ordered Ge0.5Si0.5O2 (I-4) by DFT (r2SCAN) -> me* (∥ ab) 0.56 mₑ, electron effective mass along c 0.52 mₑ
barium chloroiodide (Pnma) by r²SCAN+rVV10 -> electron m* (∥ b) 0.49 mₑ, me*[100] 0.49 mₑ, electron effective mass along c 0.60 mₑ